Simulation summary

At the a mean-field microkinetic model on rev-vdW-DF2 (worse than guessing on published processes) level, thermal ALD of TiAl on Al-terminated γ-TiAl(110) from TiCpCl3, then AlCl3, then H2 (doses: 10 Pa for 2 s then 100 Pa for 10 s then 100 Pa for 10 s, with 5 s purges) (remark: this model missed its lab check; the model has no sink for the precursor's carbon, so any that stays limits growth; saturation is unsure, as dense layers rebuild the surface; etching, with solid C favoured; that may be false, as this functional puts deposition too far uphill; the amount may depend on the film's assumed reach) shows a net number of Al atoms deposited per unit area per cycle at 400 °C of -7.5 atoms/nm² and a net number of Ti atoms deposited per unit area per cycle at 400 °C of -7.5 atoms/nm².

At the a mean-field microkinetic model on RPBE//rev-vdW-DF2 (worse than guessing on published processes) level, RhAl thermal ALD on Al/Rh-terminated RhAl(110) using sequential Rh(CH₂CHCH₂)₃, Al(N(CH₃)₂)3 and H₂ pulses (doses: 10 Pa for 2 s then 100 Pa for 10 s then 100 Pa for 10 s, with 5 s purges) (remark: this model missed its lab check; the model has no sink for the precursor's carbon, so any that stays limits growth; no growth of RhAl, with solid AlN favoured; that may be false, as this functional puts deposition too far uphill; not yet steady) shows a net number of Al atoms deposited per unit area per cycle at 300 °C of 0.022 atoms/nm² and a net number of Rh atoms deposited per unit area per cycle at 300 °C of 0.00 atoms/nm².

At the a mean-field microkinetic model on rev-vdW-DF2 (worse than guessing on published processes) level, thermal ALD of Al3Ta on Al-terminated Al3Ta(110) from TaCl5, then Al(N(CH3)2)3, then H2 (doses: 10 Pa for 2 s then 100 Pa for 10 s then 100 Pa for 10 s, with 5 s purges) (remark: this model missed its lab check; saturation is unsure, as dense layers rebuild the surface; by-products leave only because the model's crowding weakens their binding; growth, with solid TaN favoured; the amount may depend on the film's assumed reach; the co-reactant alone keeps depositing its own metal) shows a net number of Al atoms deposited per unit area per cycle at 300 °C of 17 atoms/nm² and a net number of Ta atoms deposited per unit area per cycle at 300 °C of 5.8 atoms/nm².

At the a mean-field microkinetic model on optB88-vdW//rev-vdW-DF2 (worse than guessing on published processes) level, Al₃Sc film growth from [Sc(acac)3]–AlCl₃–H₂ thermal ALD cycles on Al₃Sc(111) terminated by both aluminum and scandium (doses: 10 Pa for 2 s then 100 Pa for 10 s then 100 Pa for 10 s, with 5 s purges, acac: acetylacetonate) (remark: this model missed its lab check; the model has no sink for the precursor's carbon, so any that stays limits growth; saturation is unsure, as dense layers rebuild the surface; etching, with solid C favoured; that may be false, as this functional puts deposition too far uphill; the amount may depend on the film's assumed reach) shows a net number of Al atoms deposited per unit area per cycle at 400 °C of -11 atoms/nm² and a net number of Sc atoms deposited per unit area per cycle at 400 °C of -3.8 atoms/nm².